DFT results

HI* → H* + I* on CO-precovered Rh(111) (9.9 CO/nm²), surface cell area 1.01 nm²; harmonic transition-state theory on rev-vdW-DF2 (remark: this method missed its lab check on clean surfaces' barriers; the layer rearranges into a higher form than its reference, and a lower one may exist); log10(k_f/s⁻¹) at 200 °C 6.6; log10(k_f/s⁻¹) at 300 °C 7.7; log10(k_f/s⁻¹) at 400 °C 8.4
reaction ScCp2Cl* → Sc(cyclo[CCHCHCHCH])CpCl* + H* on Al/Sc-terminated Al3Sc(111) precovered with 10.3 H per nm², surface cell area 2.03 nm²; harmonic transition-state theory on rev-vdW-DF2 (remark: this method missed its lab check on clean surfaces' barriers; may be too fast, as any rise to the separated fragments isn't counted); log10(k_f/s⁻¹) at 200 °C 1.1; log10(k_f/s⁻¹) at 300 °C 3.1; log10(k_f/s⁻¹) at 400 °C 4.5
the reaction MoBr* + H* → Mo* + HBr* on Mo/Si-terminated tetragonal MoSi2(110); harmonic transition-state theory on r²SCAN+rVV10//rev-vdW-DF2 (remark: the same calculation in rev-vdW-DF2 missed its lab check on barriers; a lower path, on which other bonds change too, may exist); common logarithm of the rate constant of the forward reaction in s⁻¹ per site, at 200 °C and unit coverages -10.6; common logarithm of the rate constant of the forward reaction in s⁻¹ per site, at 300 °C and unit coverages -6.5; common logarithm of the rate constant of the forward reaction in s⁻¹ per site, at 400 °C and unit coverages -3.6; log10(k_rev/s⁻¹) at 300 °C, per site at unit coverages 11.2
reaction HfCp2* → Hf(cyclo[CCHCHCHCH])(Cp)* + H* on Si-terminated HfSi(210) (axes b < c < a); harmonic transition-state theory on RPBE//rev-vdW-DF2; log10(k_f/s⁻¹) at 200 °C 9.1; log10(k_f/s⁻¹) at 300 °C 9.7; log10(k_f/s⁻¹) at 400 °C 10.2; log10(k_rev/s⁻¹) at 300 °C, per site at unit coverages 7.0
elementary step cyclo[CH2CH2CH2CHCH]* → cyclo[CH2CH2CHCHCH]* + H* on η2-phase CuAl(001) with mixed Al/Cu termination (lattice setting b < c < a); harmonic transition-state theory on r²SCAN+rVV10//rev-vdW-DF2 (remark: the same calculation in rev-vdW-DF2 missed its lab check on barriers); log10(k_f/s⁻¹) at 200 °C 2.7; log10(k_f/s⁻¹) at 300 °C 4.5; log10(k_f/s⁻¹) at 400 °C 5.8; log10(k_rev/s⁻¹) at 300 °C, per site at unit coverages 7.1; reactive sticking coefficient at 300 °C (log10) -2.3
reaction BH3* + I* → BH2* + HI* on Mo(321) precovered with 6.3 I per nm², surface cell area 1.11 nm²; harmonic transition-state theory on RPBE//rev-vdW-DF2 (remark: the barrier may be too high, as the path starts above the reactants' lowest state; the layer rearranges into a higher form than its reference, and a lower one may exist); common logarithm of the rate constant of the forward reaction in s⁻¹ per site, at 200 °C and unit coverages -9.3; common logarithm of the rate constant of the forward reaction in s⁻¹ per site, at 300 °C and unit coverages -5.3; common logarithm of the rate constant of the forward reaction in s⁻¹ per site, at 400 °C and unit coverages -2.5
CH2CH* → CH2C* + H* on Al/Ru-terminated RuAl(110); harmonic transition-state theory on rev-vdW-DF2 (remark: this method missed its lab check on barriers); log10(k_f/s⁻¹) at 200 °C 10.8; log10(k_f/s⁻¹) at 300 °C 11.3; log10(k_f/s⁻¹) at 400 °C 11.6; log10(k_rev/s⁻¹) at 300 °C, per site at unit coverages 6.4
N2H4* → NH2NH* + H* step on an Ru(10-15) slab with 1.2 chd per nm² already adsorbed, 1.69 nm² cell, chd: 1,3-cyclohexadiene; harmonic transition-state theory on optB88-vdW//rev-vdW-DF2 (remark: the same calculation in rev-vdW-DF2 missed its lab check on clean surfaces' barriers); log10(k_f/s⁻¹) at 200 °C 7.1; log10(k_f/s⁻¹) at 300 °C 8.1; log10(k_f/s⁻¹) at 400 °C 8.9; log10(k_rev/s⁻¹) at 300 °C, per site at unit coverages 1.1
reaction Ta((CH3)3CN)(N(CH3)2)2(NH)* + H* → Ta((CH3)3CN)(N(CH3)2)(NH)* + HN(CH3)2* on N-terminated ε-TaN(10-11); harmonic transition-state theory on RPBE//rev-vdW-DF2; common logarithm of the rate constant of the forward reaction in s⁻¹ per site, at 200 °C and unit coverages -13.3; common logarithm of the rate constant of the forward reaction in s⁻¹ per site, at 300 °C and unit coverages -8.8; common logarithm of the rate constant of the forward reaction in s⁻¹ per site, at 400 °C and unit coverages -5.6; log10(k_rev/s⁻¹) at 300 °C, per site at unit coverages -14.9
Al(acac)(CH3)2* → Al(acac)(CH3)* + CH3* on Pt(111), acac: acetylacetonate; harmonic transition-state theory on rev-vdW-DF2 (remark: this method missed its lab check on barriers; a bond is so stretched that an adsorbate may be little more than its pieces); log10(k_f/s⁻¹) at 200 °C 10.7; log10(k_f/s⁻¹) at 300 °C 11.2; log10(k_f/s⁻¹) at 400 °C 11.6
the reaction Co(CH3CH(CH3)NC(CH2)NCH(CH3)CH3)(iPr-amd)* → Co(iPr-amd)* + CH3CH(CH3)NC(CH2)NCH(CH3)CH3* on Co/Si-terminated CoSi2(110), iPr-amd: N,N'-diisopropylacetamidinate; harmonic transition-state theory on rev-vdW-DF2 (remark: this method missed its lab check on barriers; no saddle was found on the path); log10(k_f/s⁻¹) at 200 °C 11.0; log10(k_f/s⁻¹) at 300 °C 11.4; log10(k_f/s⁻¹) at 400 °C 11.6; log10(k_rev/s⁻¹) at 300 °C, per site at unit coverages -12.0
the reaction Ti(N(CH3)2)2Cl2* → Ti(N(CH3)2)2Cl* + Cl* on Al-terminated γ-TiAl(110) precovered with 5.8 C2H5 per nm², 1.37 nm² cell; harmonic transition-state theory on rev-vdW-DF2 (remark: this method missed its lab check on clean surfaces' barriers; the surface itself rearranges; the barrier may be too high, as the path starts above the reactants' lowest state; the program warned about an electronic state; the layer rearranges into a higher form than its reference, and a lower one may exist; may include a further rebuilding of the surface; may be too fast, as any rise to the separated fragments isn't counted); log10(k_f/s⁻¹) at 200 °C -1.9; log10(k_f/s⁻¹) at 300 °C 0.4; log10(k_f/s⁻¹) at 400 °C 2.0
elementary step Si2H6* → SiH3SiH2* + H* on TaSi2(10-12) (Si termination) with CH3 pre-adsorbed at 7.9 per nm², surface cell area 1.53 nm²; harmonic transition-state theory on r²SCAN+rVV10//rev-vdW-DF2 (remark: the same calculation in rev-vdW-DF2 missed its lab check on clean surfaces' barriers; the surface itself rearranges; an adsorbed state may be short-lived; it may split as it lands; the layer has a lower arrangement that the search missed; the layer rearranges into a higher form than its reference, and a lower one may exist; the barrier may be too low, as DFT didn't follow the whole path); log10(k_f/s⁻¹) at 200 °C 9.7; log10(k_f/s⁻¹) at 300 °C 9.8; log10(k_f/s⁻¹) at 400 °C 9.8
reaction H2O* + O* → 2 OH* on Al/Cu-terminated θ-CuAl2(101); harmonic transition-state theory on RPBE//rev-vdW-DF2; common logarithm of the rate constant of the forward reaction in s⁻¹ per site, at 200 °C and unit coverages 10.3; common logarithm of the rate constant of the forward reaction in s⁻¹ per site, at 300 °C and unit coverages 10.6; common logarithm of the rate constant of the forward reaction in s⁻¹ per site, at 400 °C and unit coverages 10.8; log10(k_rev/s⁻¹) at 300 °C, per site at unit coverages 6.4
SiI3N(CH3)2* → SiI2N(CH3)2* + I* on Si/Ti-terminated Ti5Si3(0001); harmonic transition-state theory on r²SCAN+rVV10//rev-vdW-DF2 (remark: the same calculation in rev-vdW-DF2 missed its lab check on barriers; run without spin, with rev-vdW-DF2's change with spin added; the program warned about an electronic state; it probably has a faster way to split; the saddle is mainly another motion than the bond's breaking); log10(k_f/s⁻¹) at 200 °C 12.3; log10(k_f/s⁻¹) at 300 °C 12.3; log10(k_f/s⁻¹) at 400 °C 12.3; log10(k_rev/s⁻¹) at 300 °C, per site at unit coverages -23.2; reactive sticking coefficient at 300 °C (log10) 0.0
reaction Ni(dmap)2* → Ni(dmap)* + dmap* on Ni/Si-terminated NiSi(111) precovered with 2.6 Si per nm², 1.54 nm² cell, dmap: 1-dimethylamino-2-propoxide; harmonic transition-state theory on r²SCAN+rVV10//rev-vdW-DF2 (remark: the same calculation in rev-vdW-DF2 missed its lab check on clean surfaces' barriers; the path may rise further; only an estimate, as no saddle converged; may be too fast, as any rise to the separated fragments isn't counted); log10(k_f/s⁻¹) at 200 °C 11.4; log10(k_f/s⁻¹) at 300 °C 11.6; log10(k_f/s⁻¹) at 400 °C 11.7; reactive sticking coefficient at 300 °C (log10) 0.0
the reaction Ir(cyclo[CCHCHCHCH])(cod)* → Ir(cod)* + cyclo[CCHCHCHCH]* on Ir(211), cod: 1,5-cyclooctadiene; harmonic transition-state theory on rev-vdW-DF2 (remark: this method missed its lab check on barriers; an adsorbate's ring lies on the surface, and has nearly left its metal; no saddle, and the path may rise further); log10(k_f/s⁻¹) at 200 °C 7.0; log10(k_f/s⁻¹) at 300 °C 8.0; log10(k_f/s⁻¹) at 400 °C 8.7
the reaction Al(N(CH3)3)* → Al* + N(CH3)3* on Al-terminated Ni2Al3(10-11); harmonic transition-state theory on RPBE//rev-vdW-DF2; log10(k_f/s⁻¹) at 200 °C 7.0; log10(k_f/s⁻¹) at 300 °C 8.2; log10(k_f/s⁻¹) at 400 °C 9.0; log10(k_rev/s⁻¹) at 300 °C, per site at unit coverages 10.5
NbF5* → NbF4* + F* on Si-terminated NbSi2(10-12) with 13.7 Si/nm² preadsorbed, surface cell area 1.53 nm²; harmonic transition-state theory on optB88-vdW//rev-vdW-DF2 (remark: the same calculation in rev-vdW-DF2 missed its lab check on clean surfaces' barriers; a ligand has nearly left the adsorbed molecule; the layer has a lower arrangement that the search missed; may be too fast, as any rise to the separated fragments isn't counted); log10(k_f/s⁻¹) at 200 °C 12.2; log10(k_f/s⁻¹) at 300 °C 12.2; log10(k_f/s⁻¹) at 400 °C 12.3
reaction CuI* + Al* → AlI* + Cu* on Cu(111); harmonic transition-state theory on r²SCAN+rVV10//rev-vdW-DF2 (remark: the same calculation in rev-vdW-DF2 missed its lab check on barriers; the saddle is only one stage's, and another may be higher; a lower minimum lies just before the saddle; DFT didn't follow the whole path); common logarithm of the rate constant of the forward reaction in s⁻¹ per site, at 200 °C and unit coverages 12.7; common logarithm of the rate constant of the forward reaction in s⁻¹ per site, at 300 °C and unit coverages 12.6; common logarithm of the rate constant of the forward reaction in s⁻¹ per site, at 400 °C and unit coverages 12.5
SiBr3N(CH3)2(ads) → SiBr2N(CH3)2(ads) + Br(ads) on C54-TiSi2(131) (Si/Ti termination, a < b < c); harmonic transition-state theory on rev-vdW-DF2 (remark: this method missed its lab check on barriers; no saddle was found on the path); log10(k_f/s⁻¹) at 200 °C 12.1; log10(k_f/s⁻¹) at 300 °C 12.2; log10(k_f/s⁻¹) at 400 °C 12.3; reactive sticking coefficient at 300 °C (log10) 0.0
the reaction CH3CH2C* → CH3CHC* + H* on Si-terminated Mo5Si3(110); harmonic transition-state theory on optB88-vdW//rev-vdW-DF2 (remark: the same calculation in rev-vdW-DF2 missed its lab check on barriers); log10(k_f/s⁻¹) at 200 °C 7.7; log10(k_f/s⁻¹) at 300 °C 8.5; log10(k_f/s⁻¹) at 400 °C 9.1; log10(k_rev/s⁻¹) at 300 °C, per site at unit coverages 7.8
surface reaction CHCCHCC(ads) → CCCHCC(ads) + H(ads) on Al/Co-terminated CoAl(110) initially covered with 4.4 O adatoms per nm², surface cell area 0.91 nm²; harmonic transition-state theory on optB88-vdW//rev-vdW-DF2 (remark: the same calculation in rev-vdW-DF2 missed its lab check on clean surfaces' barriers; the layer rearranges into a lower form than its reference; counts from the reactant's rearranged layer); log10(k_f/s⁻¹) at 200 °C 7.1; log10(k_f/s⁻¹) at 300 °C 8.2; log10(k_f/s⁻¹) at 400 °C 9.0; log10(k_rev/s⁻¹) at 300 °C, per site at unit coverages 4.7
reaction AlH3(N(CH3)3)* → AlH2(N(CH3)3)* + H* on Al/Ni-terminated NiAl(110) precovered with 1.2 iPr-amd per nm², 1.64 nm² cell, iPr-amd: N,N'-diisopropylacetamidinate; harmonic transition-state theory on rev-vdW-DF2 (remark: this method missed its lab check on clean surfaces' barriers; may be too fast, as any rise to the separated fragments isn't counted); log10(k_f/s⁻¹) at 200 °C 11.7; log10(k_f/s⁻¹) at 300 °C 11.9; log10(k_f/s⁻¹) at 400 °C 12.1; log₁₀ of the reaction probability per gas-surface collision at 300 °C, without blocking by the layer 0.0